Computed values

With HSE06, we obtain for Ni3S8Ta2 (Pbam, #55) a calculated band gap of 1.02 eV.
With vdW-DF-cx, we obtain for CSe2Ta2 (P-3m1, #164) a calculated band gap of 0.00 eV.
Calculations on HfO24Sn11 (Pmmm, #47) with HSE06 yield a calculated band gap of 3.10 eV.
Calculations on perovskite GaGdO3 with HSE06 yield a calculated band gap of 5.83 eV.
Calculations on Ba3La4O9 (R3, #146) with HSE06 yield a calculated band gap of 4.40 eV.
Calculations on Ag2K2Se4Sn (P2/c, #13) with r²SCAN+rVV10 yield a calculated band gap of 1.24 eV. As measured, Ag2K2Se4Sn (monoclinic) has a band gap of 1.8 eV (single crystal).
Calculations on Cd2MgTe4Zn (I-4, #82) with HSE06 yield a calculated band gap of 2.14 eV.
Calculations on AgCd2GaSe4 (Cm, #8) with G0W0 with spin-orbit coupling yield a calculated band gap of 0.50 eV. When AgCd2GaSe4 (phase not stated) is measured, the band gap is 1.74 eV (77 K, approximate value).